- CsY₂AuO₄ (space group No. 164): DFT-HSE06 calculated band gap 3.02 eV
- BaAl₂O₄ (space group No. 162): DFT-HSE06 calculated band gap 6.10 eV; vs measured: BaAl2O4 (P63): band gap 5.8 eV (approximate)
- NaGaTaN₃ (space group No. 186): DFT-HSE06 calculated band gap 1.77 eV
- GaAl5Sb6 (space group P31m): DFT-HSE06 calculated band gap 1.31 eV
- Li₃AlTe₃ (space group No. 36): r2SCAN+rVV10 calculated band gap 2.55 eV
- NaCa₃SbO₆ (space group No. 167): DFT-HSE06 calculated band gap 5.15 eV
- LiAgF₄ (space group No. 82): HSEsol calculated band gap 4.36 eV
- Ti(SO₄)(SeO₃) (space group No. 147): DFT-HSE06 calculated band gap 3.99 eV
- MgBe₂N₂ (space group No. 164): DFT-HSE06 calculated band gap 5.40 eV
- Cs₃NbTeS₃ (space group No. 6): r2SCAN+rVV10 calculated band gap 2.10 eV
- Sc2Ga4O9 (space group P-3c1): DFT-HSE06 calculated band gap 5.53 eV
- CdHSF (space group No. 31): G0W0 with spin-orbit coupling calculated band gap 3.29 eV
- MoSnSb (space group P4/mbm): DFT-r2SCAN calculated band gap 0.00 eV
- Ag₅Hf₂F₁₃ (space group No. 1): DFT-HSE06 calculated band gap 3.60 eV
- KBa2BiI2 (space group R-3m): DFT-HSE06 calculated band gap 1.69 eV
- ZnSc(PO₄)(SO₄) (space group No. 119): DFT-HSE06 calculated band gap 6.44 eV